Computed values

We ran DFT-r2SCAN on LaLi (space group Pm3̄m, no. 221) (on the lattice of LaMg) and found that its density of states within about 0.2 eV of the Fermi energy is 1.530 states/eV per atom and its average electron speed at the Fermi level is 3.382 10⁵ m/s.